DFT results

Within r2SCAN meta-GGA, Pr7GaNb8O32 in C2 is found to have a volume per atom of 13.3 Å³ per atom.